Task: estimate the optB88-vdW result for tetragonal Cu<sub>3</sub>In<sub>4</sub>Sn [P4mm, tetragonal] (remark: doubtful).
Answer: density of states N(E) averaged over approximately E<sub>F</sub> ± 0.2 eV 0.352 states/eV per atom

Task: estimate the DFT-HSE06 result for tetragonal Co<sub>4</sub>Pd<sub>5</sub>In [P4/mmm, tetragonal] (remark: doubtful: the cell isn't fully relaxed).
Answer: density of states N(E) averaged over approximately E<sub>F</sub> ± 0.2 eV 0.325 states/eV per atom, spin polarization around the Fermi energy -38.42 % and largest local spin magnetic moment μ<sub>spin</sub> 2.480 μ_B

Q: What does DFT-PBEsol give for orthorhombic Sc<sub>4</sub>CoCu<sub>3</sub> [Pmm2, orthorhombic]?
A: The density of states N(E) averaged over approximately E<sub>F</sub> ± 0.2 eV is 0.735 states/eV per atom.

Task: estimate the vdW-DF-cx result for tetragonal Au<sub>3</sub>Ni<sub>4</sub>Si [P4/mmm, tetragonal] (at 9 GPa).
Answer: density of states N(E) averaged over approximately E<sub>F</sub> ± 0.2 eV 0.802 states/eV per atom